compound, symmetry, case, method, remark, result
wurtzite GaN, -, P_i defect, G₀W₀@r²SCAN + r²SCAN relaxation energies, a lower state may be missing; an unsure finite-size correction; the host's gap may be too narrow; not converged with the cell's size; not checked against measurements, transition level above valence band (+3/+1) 1.61 eV
otherwise H-passivated Si(001)-2×1 surface, -, "reaction Si2H6(g) → SiH3* + SiH3* (dissociative adsorption; SiH3 goes to the Si atom and SiH3 to the Ga atom) at the two atoms of one dimer (bare Si and bare Ga), A = 2.36 nm² per surface cell", RPBE//r²SCAN+rVV10, not checked against measurements, adsorption energy before reaction (negative if bound) 0.12 eV; reaction energy (from the separated reactants to the product) -0.78 eV
w-CoO(0001) with a bridging OH density of 5.7 × 10¹⁴ cm⁻² (Co native oxide model), -, "reaction O-H* + Hf(NMe2)4 → O-Hf(NMe2)3* + HNMe2 (Hf(NMe2)4 = tetrakis(dimethylamido)hafnium) at a full inhibitor layer of acetic acid (bound by AcOH + OH* → C2H3O2* + H2O; 5.7 per nm²), less one molecule per cell,, 1.40 nm² periodic slab, gas held at 10 Pa", transition-state theory on optB88-vdW//r²SCAN+rVV10, not checked against measurements; this method nearly closes the oxide's gap; with estimated vibrations, "log10 of the net rate per site in s⁻¹, ignoring competing reactions (150 °C) -11.0; log10 of the net rate per site in s⁻¹, ignoring competing reactions (250 °C) -10.3; log10 of the net rate per site in s⁻¹, ignoring competing reactions (350 °C) -9.8"
InN, P63mc, "interstitially incorporated hydrogen at the (10-10)-plane IDB* between inversion domains, charge state +1", HSE06 on r²SCAN geometries, not checked against measurements, "segregation energy (on the lowest site in the fault, negative if bound) -0.420 eV"
Si28B24N54C8H10 model of amorphous SiBCN with 8 at.% hydrogen, -, "one He atom, most favorable site in one cell, center to nearest glass atom 3.08 Å before insertion, shortest contact after insertion 3.08 Å for He–H", r²SCAN+rVV10, not checked against measurements; the glass is a bond-switching model, "solution energy (from the free gas, negative if bound) -0.04 eV; zero-point correction to the solution energy 0.01 eV"
"In-Ga-Zn oxide (amorphous, 4:2:3 metal atomic ratio)", -, "O atom (bonded to 3 In and 1 Zn; 2.97 Å from the defect) at an O vacancy holding one H (charge -1; as H on metal; the missing O was bonded to 1 In, 1 Ga and 1 Zn; nearest metals Ga at 1.4 Å, In at 1.8 Å, Zn at 2.2 Å, In at 3.2 Å and Zn at 3.3 Å)", r2SCAN, "not checked against measurements; a learned potential made the glass; it may ionize in a larger cell; metals trap two of the electrons, and in HSE06 such forms are almost never as stable as charge +1; without the cell's charged background, about 0.2 eV higher per unit of positive charge; with the core hole its sign may differ", initial-state O 1s binding-energy shift (relative to its element's mean in the defect-free film) 0.15 eV; initial-state O 1s binding-energy shift (relative to the same atom without the defect) -0.18 eV
reaction C2H4* + O* → CH2CH* + OH* on the Rh(211) surface, -, -, rev-vdW-DF2, -, C-H distance in the transition state (breaking bond) 1.35 Å; H-O distance in the transition state (forming bond) 1.26 Å; magnitude of the transition state's imaginary frequency (rigid slab) 1416 cm-1; net Bader charge on the adsorbate in the transition state -0.77 e; zero-point correction to the forward barrier -0.18 eV
rutile-structured TiO2 with Ti-site co-substitution of 1 Al and 1 Ta per 8-f.u. supercell, -, "(110) layer lattice-matched by strain to IrO2, lowest in energy of the arrangements tried, Cm space group", PBEsol, not checked against measurements; for one orientation of the dopants, "lowest zone-center optical phonon (24-atom cell, no LO-TO splitting) 21 cm-1; highest zone-center optical phonon (24-atom cell, no LO-TO splitting) 855 cm-1"
the gas-phase dissociative ionization e⁻ + Si(vinyl)3 → Si(vinyl)2 + C2H3⁺ + 2 e⁻, -, -, r²SCAN-D4//ωB97X-D3(BJ), not checked against measurements, thermochemical threshold energy at 0 K 11.91 eV
"one Ru atom on free-standing monolayer 1H-MoS2 with two S vacancies, one in each face and as close as they can be", -, -, r²SCAN+rVV10, not checked against measurements, barrier to pass through the sheet from where it lands 2.73 eV
amorphous SiO2 with 4.1 OH/nm², -, "reaction O-SiH2(NHtBu)* + H2O → O-SiH2(OH)* + tBuNH2 (co-reactant's ligand exchange; following O-H* + SiH2(NHtBu)2 → O-SiH2(NHtBu)* + tBuNH2; the grafted Si is bonded to one O of the surface), A = 1.45 nm² per surface cell", rev-vdW-DF2//r²SCAN+rVV10, not checked against measurements; one patch of a glass that a learned potential made, adsorption energy before reaction (negative if bound) -0.45 eV; reaction energy (from the separated reactants to the separated products) -0.20 eV
gaseous Si(OH)(OtBu), -, name: (tert-butoxo)(hydroxo)silicon, ωB97X-D3(BJ), -, zero-point energy 3.854 eV
Al, Fm-3m, "cleavage fracture on a (111) plane decorated with As_Al substitutional defects, As areal density 3.63 nm⁻², i.e. 1 per 4 in-plane primitive cells, uncharged cell, interlayer spacing 2.30 Å at the cut", PBEsol on rescaled r²SCAN geometries, not checked against measurements, "change in the rigid work of separation per As atom (from the pure crystal's) -0.43 eV; peak traction (in rigid separation, estimated at r2SCAN's peak opening) 10.6 GPa; relative change in the peak traction (from the pure crystal's, estimated at r2SCAN's peak opening) -12.9 %"
the aqueous cleavage of the Si-Si bond of SiH2(OH)-SiH2OH (a cluster model of silicon) by water, -, "3 further explicit waters, in pure water, associative path", DLPNO-CCSD(T)/CBS//B3LYP-D4 plus ωB97M-V/SMD solvation, this method missed its lab check; the change with temperature is unreliable, "log10 of the Eyring rate per bond in s⁻¹ (80 °C, in pure water) -7.0; log10 of the Eyring rate per bond in s⁻¹ (160 °C, in pure water) -4.9"
otherwise clean Si(001)-(2×1) surface, -, "reaction Si2H5* → SiH2* + SiH3* (decomposition of an adsorbed fragment; the group's SiH3 moves to a surface Si atom that is three or more bonds from its site, and its Si atom bonds to a surface Si atom that is bonded to its site) at neighbouring atoms of two dimers in one row (Si-Si2H5 and Si-H), A = 2.36 nm² per surface cell", r²SCAN+rVV10, a bare dimer is flat rather than buckled in some state, zero-point correction to the reaction energy 0.00 eV
the gas-phase dissociative ionization e⁻ + VH3 → VH2⁺ (rearranged) + H + 2 e⁻, -, -, PBE0-D3(BJ)//ωB97X-D3(BJ), not checked against measurements, thermochemical threshold energy at 0 K 8.88 eV
removal of one hydrogen atom from an isolated Hf(O)H molecule to leave HfO, -, -, ωB97M-V//ωB97X-D3(BJ), not checked against measurements, bond dissociation energy at 0 K 2.16 eV
W, Im-3m, "interstitial N at the 1/2⟨111⟩ 71° mixed dislocation, Burgers vector 1/2⟨111⟩, line along ⟨111⟩, glide plane (110), one defect per 8.2 Å of line", RPBE on PBEsol geometries, the same calculation in r2SCAN missed its lab check, binding energy to the dislocation (positive if they attract) 2.02 eV
amorphous-phase HfO2, -, "reaction Hf-O + CH3OH → Hf-OCH3 + H-O of one molecule with one Hf-O bond, one reaction site selected for a low transition state, bond length 2.4 Å, 6 O on the attacked Hf, 4 Hf on the leaving O, angles to that bond at O of 88°, 122° and 132°", r²SCAN on r²SCAN+rVV10 geometries, the same calculation in r2SCAN+rVV10 missed its lab check on reaction energies; a learned potential made the glass; other bonds change too; the search is unsure in glasses with a metal; the attacked bond doesn't fully break, "reaction energy (from the free gas and the empty glass, negative if favourable) 1.07 eV"
SiCl2N(C(CH3)(NCH(CH3)2))(CH(CH3)2)* → iPr-amd* + SiCl2* on the Co/Si-terminated CoSi(100) surface, -, "iPr-amd: N,N'-diisopropylacetamidinate", r²SCAN+rVV10//rev-vdW-DF2, the same calculation in rev-vdW-DF2 missed its lab check; the slab's lower magnetic state isn't used, activation barrier from the adsorbed reactant 0.28 eV
one Ti atom on free-standing monolayer 1H-MoSe2 with one Se vacancy in the upper face, -, at the transition state for passing through, r²SCAN+rVV10, -, deformation energy of the sheet 4.60 eV
amorphous InGaZnO4 with a low mass density of 5.53 g cm⁻³, -, "In atom (bonded to 6 O; 3.01 Å from the defect) at an O vacancy holding two H (charge +2; as one H on metal and a hydroxyl; the missing O was bonded to 2 In and 2 Zn; nearest metals In at 1.9 Å, In at 2.1 Å, Zn at 2.4 Å, Zn at 3.1 Å and Ga at 3.6 Å)", r2SCAN, "such values missed their lab check, which had only other elements; a learned potential made the glass", quadrupole coupling C_Q of ¹¹⁵In 235 MHz; field-gradient asymmetry η 0.80
the gas-phase dissociative ionization e⁻ + Ge(NH2)2 → Ge(NH2) + NH2⁺ + 2 e⁻, -, -, B2GP-PLYP-D3(BJ)//ωB97X-D3(BJ), not checked against measurements, thermochemical threshold energy at 0 K 14.67 eV
Cl in place of one Ti atom in the top plane of the Si/Ti-terminated C54-TiSi2(131) surface, -, "axes a < b < c, Cl relaxes off the site", rev-vdW-DF2, "this method missed its lab check on pure metals; metastable, as the impurity lies lower away from the site", "substitution energy (Cl taken from gaseous HCl minus ½ H2, Ti returned to solid Ti) 0.42 eV"